According to DFT-r2SCAN, Si at the (11-23)[1-100] symmetric tilt grain boundary in hcp Ru (most stable site, one solute atom per 0.83 nm²) has a d_min(Si-Ru) at the Si solute of 2.45 Å, a Si solute charge from Bader analysis of 0.51 e and a volume of the Voronoi polyhedron around the Si solute of 14.1 Å3.